Within r2SCAN+rVV10, the (211) surface of tetragonal ScIn in P4/mmm is found to have a work function φ of 3.79 eV. Within r2SCAN+rVV10, the (100) surface of hafnon (hafnium silicate) is found to have an ionisation energy of 7.81 eV. Within DFT (r2SCAN), the (311) surface of BaSrZrSnO6 in F-43m is found to have a surface energy of 1.58 J m⁻². Within DFT (r2SCAN), tetragonal ZrCuSiAs in P4/nmm is found to have an Ead of H using r²SCAN of -0.67 eV. orthorhombic SrCa3Pt in Pbcm was studied in DFT (r2SCAN), where its mean atomic volume equals 35.5 Å^3/atom. The (210) surface of orthorhombic HfPtSi in Pnma was studied in DFT (r2SCAN), where its surface energy equals 1.86 J m⁻². The (101) surface of orthorhombic Cs3NaTe4 in Immm was studied in r2SCAN+rVV10, where its surface energy equals 0.24 J m⁻². monoclinic Pd8Au2Te in C2/m was studied in DFT (r2SCAN), where its mean atomic volume equals 15.9 Å^3/atom.